Calculated properties

Task: estimate the dielectric-dependent PBE0 result for the a-SiO$_{2}$/InGaAs$_{2}$ heterojunction (remark: a learned potential made the glass; this method failed its lab check).
Answer: theoretical dielectric film band gap (E$_{g}$) 9.830 eV

Q: What does dielectric-dependent PBE0 give for the a-Ti$_{0.8}$Mg$_{0.2}$O$_{1.8}$/4H-SiC heterojunction (remark: a learned potential made the glass)?
A: The theoretical dielectric film band gap (E$_{g}$) is 4.950 eV.